Computed values

[HSE06 hybrid DFT] Cs2MgPbS4 [I-42m]: energy of formation = -0.97 eV per atom
[GGA-PBEsol] VCrIr3Ni3 [P-6m2]: lowest optical phonon at the zone centre (negative if imaginary) = 88.75 cm⁻¹
[GAM] CsOsF6 (caesium hexafluoroosmate(V)) [R-3], under uniaxial strain of -1.5% in the [1-100] direction: theoretical band gap = 1.68 eV
[PET-OMat-S (machine-learned potential)] AuPt2Zn [P4/mmm] (remark: without LO-TO splitting): top optical phonon = 174 cm⁻¹
[r²SCAN+SOC] ScTiZn [P4/nmm]: volume = 18.3 Å³ per atom
[GGA-PBEsol] SrCuBiSe3 [P2_1/m]: lowest optical phonon at the zone centre (negative if imaginary) = 35.86 cm⁻¹
[r2SCAN meta-GGA] Hf3Ni2IrCu3Al3 [Imm2]: energy of formation = -0.57 eV per atom
[r²SCAN+D3(BJ)] La2Te2S [R-3m]: energy of formation = -1.90 eV per atom
[HSE06 hybrid DFT] CsNaMnTe2 [I-4m2]: lattice constant a = 4.806 Å, lattice constant c = 15.80 Å, density = 4.242 g/cm³, mean distance to the nearest neighbour = 3.149 Å, mean distance from Na to its 4 nearest neighbours = 2.910 Å
[optPBE-vdW] RhPdZnGa [Cmm2]: density of states within about 0.4 eV of the Fermi level = 0.372 states/eV per atom
[PBE0-1/3+SOC] Ag3Tl2BiO6 [C2/m], +1.6% equibiaxial strain in (100): volume = 16.8 Å³ per atom
[r2SCAN meta-GGA] Zr2InN [P63/mmc], -0.75% uniaxial strain along [0001]: lattice constant a = 3.299 Å, lattice constant c = 14.79 Å, density = 7.417 g/cm³, mean distance to the nearest neighbour = 2.482 Å, shortest distance from In to its first shell of neighbours = 3.106 Å, longest distance from In to its first shell of neighbours = 3.299 Å [experiment: unstrained Zr2InN (MAX phase, P63/mmc): a = 3.27, c = 14.83 Å; unstrained Zr2InN (hexagonal, P63/mmc): density 7.53 g/cm³ (X-ray density)]
[r2SCAN meta-GGA] Cs2Au2TiS4 [C222]: volume = 27.5 Å³ per atom
[rVV10] ordered Zr0.5Ti0.5Se2Br2 [C2], cell parameters taken from ZrTiS4Br4 (remark: without LO-TO splitting): top optical phonon = 313 cm⁻¹
[PET-OMat-S (machine-learned potential)] Sc2HfN3 [P-3m1] (remark: without LO-TO splitting): top optical phonon = 546 cm⁻¹
[r2SCAN meta-GGA] Al2B3N5 [R3m]: lowest optical phonon at the zone centre (negative if imaginary) = 152.2 cm⁻¹, mean lattice thermal conductivity at 300 K = 73.92 W/(m K), lattice thermal conductivity across the c axis at 300 K = 89.11 W/(m K), mean lattice thermal conductivity at 300 K with a single isotope of each element = 76.76 W/(m K)
[DFT-LDA] BeAuVO4 [I-4] (remark: without LO-TO splitting): top optical phonon = 864 cm⁻¹
[HSE06 hybrid DFT] Mg2ZnS3 [Cc]: theoretical band gap = 4.07 eV
[GGA-PBEsol] Ba3Bi2O5Se [P4/mmm]: lowest optical phonon at the zone centre (negative if imaginary) = -61.59 cm⁻¹
[GGA-PBEsol] HfZr2C [C2/c]: volume = 18.3 Å³ per atom
[GAM] SrZrPt2Zn2 [P-3m1]: density of states within about 0.2 eV of the Fermi level = 0.845 states/eV per atom
[GGA-PBEsol] ordered Na0.6Li0.4I [Imm2]: theoretical smallest direct gap = 3.311 eV
[AM05] Mn4Co4BiSb3 [P-43m], cell parameters taken from Mn4Rh4BiSb3: net moment = 1.03 μB per atom
[HSE06 hybrid DFT] BaNi2Si [Pmmn]: lowest optical phonon at the zone centre (negative if imaginary) = 50.06 cm⁻¹
[r²SCANh] RbRhS2 [R-3m], cell parameters taken from KRhS2: theoretical band gap = 2.02 eV
[GGA-PBEsol] Sn2CuIn [P4/mmm]: volume = 22.2 Å³ per atom
[r2SCAN meta-GGA] tetragonal yttrium orthoniobate, +1.6% equibiaxial strain in (001): lattice constant a = 5.281 Å, lattice constant c = 10.87 Å, density = 5.383 g/cm³, mean distance to the nearest neighbour = 1.961 Å, shortest distance from Y to its first shell of neighbours = 2.372 Å, longest distance from Y to its first shell of neighbours = 2.383 Å [experiment: unstrained YNbO4 (fergusonite, tetragonal, I41/a): density 5.7 g/cm³ (natural mineral); unstrained YNbO4 (fergusonite-(Y), scheelite type, I41/a): a = 5.16, c = 10.89 Å]
[GGA-PBEsol] Sb3AlN3P [P3m1] (remark: doubtful: the gap is so narrow that the bands may be crossed or inverted): theoretical smallest direct gap = 0.594 eV
[HSE12s] indium monoantimonide-IV [Cmcm]: density of states within about 0.4 eV of the Fermi level = 0.310 states/eV per atom
[PET-OMat-S (machine-learned potential)] Sc2RuNi [P4/mmm]: energy of formation = -0.55 eV per atom
[HSE06 hybrid DFT] Y3PdCd2 [P4/mmm]: bulk modulus = 66 GPa
[HISS] MnPtCu2 [I4/mmm]: volume = 13.8 Å³ per atom